AgTcH2F8 in P-1, no. 2 was studied in r2SCAN+rVV10, where its electron effective mass equals 36.00 m₀.
Within r2SCAN+rVV10, NaSn2SbBr8 in P2/m is found to have an electron effective mass of 0.55 m₀.
triple perovskite barium cobalt tantalate was studied in r2SCAN+U, where its electron effective mass equals 1.10 m₀.
AgAu3S2 in R-3m, no. 166 was studied in r2SCAN+rVV10, where its electron effective mass equals 0.41 m₀.
Na2LaYF8 in I-4m2 was studied in r2SCAN meta-GGA, where its electron effective mass equals 34.00 m₀.
KTlTeSe4 in Cm, no. 8 was studied in r2SCAN+rVV10, where its electron effective mass equals 0.31 m₀.
AlSbSe3 in Cmc21, no. 36 was studied in r2SCAN+rVV10, where its electron effective mass equals 0.97 m₀.
BaAl(BO3)F2 (barium aluminum borate difluoride) in P-62c, no. 190 was studied in r2SCAN meta-GGA, where its electron effective mass equals 0.47 m₀.